Calculated properties

Formula	Space group	Case	Method	Work of adhesion at the interface with Ag(111) calculated with the r2SCAN functional [J/m²]
Mo4Co2C	Fd-3m	partner: Ag(111), face: (1 1 1)	DFT-r2SCAN	2.69